{"formula": "zinc indium gallium oxide (Zn4InGaO7)", "sg": "P6_3/mmc", "xc": "DFT (PBEsol)", "formation energy [eV per atom]": -1.62}
{"formula": "La4AsSe2S", "sg": "Fmmm", "xc": "SevenNet-l3i5 (machine-learned potential)", "formation energy [eV per atom]": -1.97}
{"formula": "Sc3Sn intermetallic", "sg": "Pm-3m", "xc": "MACE-MPA-0 (machine-learned potential)", "formation energy [eV per atom]": -0.43}
{"formula": "ScAgZn6 intermetallic", "sg": "Amm2", "xc": "DFT (PBEsol)", "formation energy [eV per atom]": -0.13}